First-principles data

r2SCAN+D3(BJ) gives TiTe2 [No. 186] a density of states within about 0.2 eV of the Fermi level of 0.436 states/eV per atom.
DFT-PBEsol gives In4Ga3P2As5 [No. 160] a formation energy of -0.2 eV per atom.
DFT-PBEsol gives ScIn3AlN5 [No. 160] an elastic constant C13 of 92.28 GPa, an elastic constant C33 of 277.3 GPa, an elastic constant C44 of 43.14 GPa, a Poisson's ratio (Hill average) of 0.337, a longitudinal speed of sound in a polycrystal of 6.213 km/s and a transverse speed of sound in a polycrystal of 3.083 km/s.
optB88-vdW gives CrFe2Pd2 [I4/mmm] (remark: doubtful) a magnetic moment of 0.7 μB per atom.
r2SCAN+D3(BJ) predicts that GeCl4 [No. 15] (at a pressure of 3 GPa) has a lowest optical phonon at the zone centre (negative if imaginary) of 58.52 cm⁻¹.
DFT (LDA) predicts that Mg3CdO4 [No. 187] has a formation energy of -2.5 eV per atom.
MACE-MPA-0 (machine-learned potential) gives MgSi4 [No. 87] a lowest optical phonon at the zone centre (negative if imaginary) of 80.67 cm⁻¹.
DFT-PBEsol gives NiAuTe [No. 216] a bulk modulus of 120 GPa.